{"compound": "bare Mo(110)", "system": "reaction HfCl4 → HfCl3* + Cl* at a full inhibitor layer of (dimethylamino)trimethylsilane (bound by SiMe3(NMe2) → SiC5H14N* + ½ H2; 2.0 per nm²), less one molecule per cell,, 1.54 nm² cell", "method": "rev-vdW-DF2//r2SCAN+rVV10", "remark": "not checked against measurements", "transition-state energy (relative to the separated reactants) [eV]": -2.96, "activation barrier (from the adsorbed state) [eV]": 0.12, "shift of the transition-state energy by the inhibitor (inhibited less uninhibited surface, each at its best site) [eV]": -0.12, "reaction energy (from the separated reactants to the adsorbed products) [eV]": -3.05}
{"compound": "in-layer S_int in 2H-MoS2 (free-standing monolayer, ε_xx = ε_yy = +2%)", "method": "r2SCAN+rVV10", "remark": "the same atoms are lower as another defect; not checked against measurements", "binding energy of the free neutral atom to the sheet (positive if bound) [eV]": -2.25}